Computed values

formula & symmetry & system & method & remark & result & experiment \\
\hline
2H-tungsten diselenide & - & -0.75% biaxial strain parallel to (0001) & DFT (r2SCAN) & - & average electron effective mass 0.46 m0 & - \\
TiCr₂Ga₆ & C222 & - & SevenNet-l3i5 (machine-learned potential) & - & formation energy -0.17 eV atom⁻¹ & - \\
In₇PAs₆ & R3 & +1.5% biaxial strain parallel to (112̄0) & GFN1-xTB (tight binding) & - & elastic strain energy 2.677 meV atom⁻¹; average in-plane normal stress (+ tensile, − compressive) 1.078 GPa & - \\
Lu₂YAlO₆ & I4/m & - & DFT-PBEsol & - & average electron effective mass 0.35 m0 & - \\
WMoSe4 & - & sheet & DFT (LDA) & - & ionization potential (IP) 5.47 eV & - \\
CSi₇ & Cm & - & PET-OMAD-S (machine-learned potential) & - & formation energy 0.17 eV atom⁻¹ & - \\
HgCd4S3Se2 & R3m & - & DFT (LDA) & doubtful: it includes the strain energy of another functional's geometry & formation energy -0.52 eV atom⁻¹ & - \\
WMo₃O₁₂ & - & two-dimensional (2D) nanosheet, -2% in-plane biaxial strain & DFT (LDA) & doubtful & ionization potential (IP) 8.77 eV & - \\
Rb₂AgFeF₆ & I4/mmm & - & DFT (r2SCAN) & - & magnetic moment per atom 0.00 μ_B/atom & - \\
zinc selenide & - & [110] axis strained uniaxially by -1.2% & HSE06@PBE & - & calculated energy gap 2.33 eV & unstrained ZnSe (F-43m): band gap = 2.58 eV (298 K) \\
Na₂La₂Cr₃O₁₀ & Immm & - & PBE+U & - & magnetic moment per atom 0.35 μ_B/atom & - \\
MgCdZrGeO6 & R3 & - & SevenNet-0 (machine-learned potential) & without LO-TO splitting & top zone-centre optical mode 702 cm⁻¹ & - \\